Computed values

1. ZnInGaO4 (R3m), Sr on Zn's site, ordered model, neutral, averaged over directions: PBEsol (partly with r²SCAN force constants) + T-matrix and Boltzmann transport (remark: the same calculation in r2SCAN missed its lab check; the real, disordered material conducts heat much less well) threshold defect concentration (lowering the lattice thermal conductivity at 300 K by 10%) 1.3e+19 cm⁻³, threshold defect concentration (lowering the lattice thermal conductivity at 300 K by 50%) 3.3e+20 cm⁻³
2. rhenium (P6_3/mmc, No. 194), vacancy-trapped nitrogen: RPBE on rescaled r²SCAN geometries (remark: not checked against measurements) log10 of the vacancies per host atom needed to trap half of the N (100 °C) -14.4, log10 of the vacancies per host atom needed to trap half of the N (400 °C) -8.3, log10 of the vacancies per host atom needed to trap half of the N (800 °C) -5.5
3. thermal ALD of Ni on Ni(111) from NiCp(NO), then CH3CH2OH, doses: 10 Pa for 2 s then 100 Pa for 10 s, with 5 s purges: a mean-field microkinetic model on RPBE//rev-vdW-DF2 (worse than guessing on published processes) (remark: this model missed its lab check; the model has no sink for the precursor's carbon, so any that stays limits growth; no growth of Ni, with solid C favoured; that may be false, as this functional puts deposition too far uphill; the precursor alone deposits more if its residues can form a compound; not yet steady) net Ni growth per cycle (400 °C) 0.012 atoms/nm²
4. gaseous GaH2Et, name: ethyldihydridogallium: G0W0@ωB97X-D3(BJ)//ωB97X-D3(BJ) (remark: not checked against measurements) binding energy of occupied level 2 (counted from the highest, with levels of like energy grouped) 10.9 eV, binding energy of occupied level 3 (counted from the highest, with levels of like energy grouped) 12.7 eV, binding energy of occupied level 4 (counted from the highest, with levels of like energy grouped) 13.1 eV, binding energy of occupied level 5 (counted from the highest, with levels of like energy grouped) 14.2 eV, binding energy of occupied level 6 (counted from the highest, with levels of like energy grouped) 15.3 eV, binding energy of occupied level 7 (counted from the highest, with levels of like energy grouped) 15.4 eV
5. a-GaZnO (Ga:Zn = 5:1), Ga atom (bonded to 4 O; 2.90 Å from the defect) at interstitial H (charge +1; as a hydroxyl; nearest metals Ga at 2.3 Å, Ga at 2.4 Å, Ga at 2.7 Å, Ga at 2.9 Å and Ga at 3.1 Å): LAK on r²SCAN geometries (remark: such values missed their lab check; a learned potential made the glass; the sign means little, as η is near 1) quadrupole coupling C_Q of ⁷¹Ga -24.4 MHz
6. gas-phase abstraction Mo((CH3)3CN)2Cl2 + CH3 → Mo((CH3)3CN)2Cl + CH3Cl: PW6B95-D3(BJ)//ωB97X-D3(BJ) (remark: the same calculation in ωB97M-V missed its lab check on activation energies) activation enthalpy at 298 K (from separated reactants, doublet path) 72.1 kJ/mol
7. amorphous Ga2O3, O atom (neighbours Ga at 1.87 Å (which has 5 O), Ga at 1.90 Å (5 O), Ga at 2.09 Å (4 O), Ga at 2.11 Å (5 O); 2.28 Å from the defect) at an O vacancy holding one H (charge 0; as H on metal; the missing O was bonded to 3 Ga; nearest metals Ga at 1.6 Å, Ga at 1.8 Å, Ga at 2.3 Å, Ga at 3.3 Å and Ga at 3.7 Å): HSE06 on r²SCAN geometries (remark: not checked against measurements; a learned potential made the glass; this form is never the stable one in HSE06) isotropic ¹⁷O hyperfine coupling -121 MHz, principal ¹⁷O hyperfine value (smallest in size) -109 MHz, principal ¹⁷O hyperfine value (middle in size) -110 MHz, principal ¹⁷O hyperfine value (largest in size) -145 MHz
8. interstitial H near the interface of pseudomorphic Si on Si0.75Ge0.25(001), 4.1 Å into the Si from interface 1, bonded to 2 Si at charge +1, bonded to 1 Si at charge -1: HSE06 (remark: one site in one model; a metastable level; this method missed its lab check) transition level above valence band of Si0.75Ge0.25 (+1/0) 0.69 eV, transition level below conduction band of Si0.75Ge0.25 (+1/0) 0.32 eV, transition level above valence band of Si (+1/0) 0.85 eV, transition level below conduction band of Si (+1/0) 0.13 eV, transition level above valence band of Si0.75Ge0.25 (0/-1) 0.47 eV, transition level below conduction band of Si0.75Ge0.25 (0/-1) 0.54 eV
9. reaction SiH2I2* → SiH2I* + I* on Si-terminated NiSi2(111) precovered with 6.1 I per nm², 1.15 nm² cell: optB88-vdW//rev-vdW-DF2 (remark: the same calculation in rev-vdW-DF2 missed its lab check on clean surfaces' barriers) activation barrier from the adsorbed reactant 0.87 eV, reverse activation barrier from the separately adsorbed products 0.72 eV, energy of the transition state relative to the gas-phase reactant 0.20 eV
10. W adatom on freestanding 1L-WSe2 (2H, biaxial strain ε = +4%): dielectric-dependent range-separated hybrid r²SCAN (remark: the adatom has sunk in, nearly as a split interstitial; the same atoms are lower as another defect; such values missed their lab check) transition level above valence band (+1/0) 0.49 eV, transition level below conduction band (+1/0) 1.47 eV, transition level relative to the vacuum level (+1/0) -5.36 eV
11. aqueous cleavage of the Si-H bond of Si(OH)3-H by F⁻ with NH4⁺, 3 further explicit waters, etchant at 1 mol/L, its parts already together, associative path: PBE0-D3(BJ)/SMD//B3LYP-D4 (remark: this method missed its lab check) Gibbs energy of the reactant complex relative to the separated reactants (25 °C) 7.2 kJ/mol, Gibbs energy of the first transition state relative to the separated reactants (Si-F forms, 25 °C) 36.6 kJ/mol, Gibbs energy of the intermediate relative to the separated reactants (adduct, 25 °C) 28.2 kJ/mol, Gibbs energy of the second transition state relative to the separated reactants (Si-H breaks and H transfer, 25 °C) 69.8 kJ/mol, Gibbs energy of the product complex relative to the separated reactants (25 °C) -63.3 kJ/mol
12. monoclinic hafnium oxide (P2_1/c, No. 14), W-for-Hf substitution paired with a C-for-O substitution (W_Hf–C_O), in its lowest form at each charge: DD-r²SCAN (remark: the supercell may bias an open shell's anisotropy; not checked against measurements) lowest principal value of the elastic dipole (positive if it expands the crystal) (charge -2, Fermi level at the valence band top) 1.7 eV, middle principal value of the elastic dipole (positive if it expands the crystal) (charge -2, Fermi level at the valence band top) 4.6 eV, highest principal value of the elastic dipole (positive if it expands the crystal) (charge -2, Fermi level at the valence band top) 14.6 eV
13. CH3 adsorbed on Ru(0001) precovered with 1.3 cod per nm², 1.59 nm² cell, cod: 1,5-cyclooctadiene: RPBE//rev-vdW-DF2 (remark: the same calculation in rev-vdW-DF2 missed its lab check on clean surfaces; the clean surface's cell may differ in width) change in adsorption energy from the clean surface (positive if weaker) 0.26 eV
14. the second intermediate in the aqueous cleavage of the Si-N bond of Si(NHSiH3)2(OH)-NHSiH3 (a cluster model of silicon nitride) by H3PO4, 3 further explicit waters, etchant at 1 mol/L, associative path; at this point: adduct: ωB97M-V/SMD//B3LYP-D4 Si-N Wiberg bond order (bond to the leaving group) 0.40
15. polar orthorhombic (Pca21) HfO2 with Al on 9.38% of the cation sites and V on 9.38% of the cation sites, stress-free, one quasi-random Hf26Al3V3O64 cell, single domain, axis 1 the long one and 3 along the polarization as counted from fluorite: r²SCAN+rVV10 (remark: not checked against measurements) piezoelectric constant e31 -4.43 C/m², piezoelectric constant e32 -2.79 C/m², piezoelectric constant e15 -1.40 C/m², piezoelectric constant e24 0.72 C/m²
16. gas-phase dissociative ionization e⁻ + LaEt2(NH2) → LaEt2⁺ + NH2 + 2 e⁻: ωB97M-V//ωB97X-D3(BJ) (remark: not checked against measurements) thermochemical threshold energy at 0 K 8.73 eV
17. a-InGaO (In:Ga = 1:5), O atom (bonded to 3 Ga; 3.47 Å from the defect) at interstitial H (charge -1; as H on metal; nearest metals In at 1.8 Å, In at 2.0 Å, Ga at 2.8 Å, Ga at 2.8 Å and In at 3.2 Å): r2SCAN (remark: such values missed their lab check; a learned potential made the glass; usually not the lowest form at this charge; includes a lasting rearrangement of the glass) quadrupole coupling C_Q of ¹⁷O 6.29 MHz, field-gradient asymmetry η 0.09
18. cubic BAs (F-43m), Si on B's site next to a vacancy of B, in the lowest form on its migration path: PBEsol (remark: not checked against measurements) relaxation volume (charge -2, Fermi level at the valence band top) 9.7 Å³, relaxation volume (charge -2, Fermi level at the conduction band bottom) 12.0 Å³
19. a-InZnO (In:Zn = 2:1), In atom (bonded to 5 O and 1 H; to 6 O without the defect; 1.96 Å from the defect) at interstitial H (charge -1; as H on metal; nearest metals In at 1.8 Å, In at 2.0 Å, Zn at 2.9 Å, Zn at 3.1 Å and In at 3.4 Å): r2SCAN (remark: not checked against measurements; a learned potential made the glass; usually not the lowest form at this charge; without the cell's charged background, about 0.2 eV higher per unit of positive charge; with the core hole its sign may differ) initial-state In 1s binding-energy shift (relative to its element's mean in the defect-free film) 0.16 eV, initial-state In 1s binding-energy shift (relative to the same atom without the defect) -0.01 eV
20. oxidative addition RuCl4(g) + N2H4(g) → Ru(NH2)2Cl4(g): transition-state theory with Eckart tunneling on r²SCAN-D4//ωB97X-D3(BJ) (remark: the same calculation in ωB97M-V missed its lab check on rates; a ground state's spin is unsure; spin-contaminated; needs a change of spin, so may be far slower; may be far slower at low pressure; the pair may be trapped as a complex) log10 of the rate constant in cm³ molecule⁻¹ s⁻¹ (100 °C, triplet path, high-pressure limit) -11.2, log10 of the rate constant in cm³ molecule⁻¹ s⁻¹ (200 °C, triplet path, high-pressure limit) -11.7, log10 of the rate constant in cm³ molecule⁻¹ s⁻¹ (300 °C, triplet path, high-pressure limit) -11.9, log10 of the rate constant in cm³ molecule⁻¹ s⁻¹ (400 °C, triplet path, high-pressure limit) -12.0
21. H_O (one H on an O site) in amorphous In-Al-Zn oxide with In:Al:Zn = 3:1:2, charge 0, with H bonded to Zn at 1.74 Å, In at 2.00 Å, and 2.85 Å from the nearest O: r2SCAN (remark: a learned potential made the glass) Bader charge of H -0.47 e
22. CH2C(O)CHCCCH adsorbed on Rh(100): rev-vdW-DF2 net Bader charge on the adsorbate -0.82 e, work function change on adsorption (one adsorbate per 1.16 nm²) -0.51 eV, highest harmonic wavenumber of the adsorbate 3117 cm-1
23. cubic gallium antimonide, S-for-Sb substitution (S_Sb), charge +1, atom: Ga with 1 S at 2.54 Å and 3 Sb at 2.67 Å, 2.5 Å from the defect: HSE06 ΔSCF on r²SCAN geometries (remark: such values missed their lab check, which had only other elements; one k-point can split like atoms by about 0.3 eV) core-level Ga 2p binding-energy shift (relative to the perfect crystal) 0.63 eV
24. a-TiO2, reaction Ti-O + HCl → Ti-Cl + H-O of one molecule with one Ti-O bond, at one 2.08 Å bond picked for a low transition state and for a low product, with the attacked Ti bonded to 5 O, and the leaving O to 2 Ti at an angle of 143° to the bond: r²SCAN+rVV10 (remark: this method missed its lab check on reaction energies; a learned potential made the glass; other bonds change too; the search is unsure in glasses with a metal; the molecule falls apart with no barrier; the attacked bond doesn't fully break) free energy of reaction (each gas at 1 bar, 25 °C) -0.01 eV, free energy of reaction (each gas at 1 bar, 400 °C) 0.57 eV, free energy of reaction (each gas at 1 bar, 900 °C) 1.32 eV